According to DFT (r2SCAN), orthorhombic Fe₂Ni (Pnma) has a net magnetization of 2.1 μ_B/atom. At the DFT-PBEsol level, monoclinic TiAu₉(010) (C2/m) (8.0 Å film) shows a near-Fermi-level density of states (DOS, window half-width ≈ 0.2 eV) of 0.608 states/eV per atom. According to MACE-MPA-0 (machine-learned potential), Ru replacing Ta (RuTa) (site 1 of 3) in 4Ha-TaSe₂ (1 in 16) (remark: doubtful: it includes the strain energy of another functional's geometry) has a substitutional energy of 1.5 eV. According to DFT-PBEsol, monoclinic Y₆CSe₅(010) (C2/m) (17.8 Å film) has a work function of 3.0 eV. At the DFT (r2SCAN) level, a neutral H interstitial (Hᵢ) in monoclinic Ga₅AlAs₂Sb₄ (Cm) (36-atom cell, from the pure elements) shows an energy of formation of 1.3 eV. According to DFT (r2SCAN), hexagonal TaRh₃(0001) (P6₃/mmc) (8.8 Å film) has a work function of 4.9 eV. At the TPSS level, Ca4GeS5 (I4) (remark: doubtful) shows a me* of 0.44 m0. According to HSE06+D3(BJ), Br replacing S (BrS) (site 4 of 4) in trigonal TaPt₃S₄Se₄ (P3m1) (1 in 12) has a near-Fermi-level density of states (DOS, window half-width ≈ 0.4 eV) of 0.155 states/eV per atom. At the DFT-PBEsol level, tetragonal Cs₂OsCl₅Br (I4mm) shows a speed of sound (shear waves, polycrystal) of 1.190 km s⁻¹ and a ΘD (elastic) of 127.3 K. According to PET-MAD-S 1.6 (machine-learned potential), tetragonal SrCa₂Ga₂ (I4/mmm) has a formation enthalpy of -0.4 eV atom⁻¹. At the DFT (LDA) level, tetragonal Sr₄Mg₃Ag(110) (P4/mmm) (5.7 Å film) (remark: doubtful: it includes the strain energy of another functional's geometry) shows a surface formation energy of 0.7 J m⁻². According to DFT (r2SCAN), Ta replacing Zr (TaZr) in a sheet of ordered Zr₀.₅Ti₀.₅SeTe (1 in 12) (remark: doubtful) has a net spin magnetisation per cell of 1 μ_B and a maximum site-projected spin moment of 0.123 μ_B. At the PET-OMat-S (machine-learned potential) level, Pd4AuZn5 (P4/mmm) shows a bulk elastic modulus of 131 GPa. At the DFT (r2SCAN) level, the (100) surface of Hf2TaNbGe2 (Immm) (7.6 Å film) shows a work function of 4.1 eV. At the HISS level, the (11-20) surface of NaCuBrI (P3m1) (8.7 Å film) shows a calculated bandgap energy of 3.9 eV. At the DFT-PBEsol level, a neutral Sb vacancy (VSb) in monoclinic InAu₂Sb (Pm) (32-atom cell, from the pure elements) shows an energy of formation of 1.1 eV.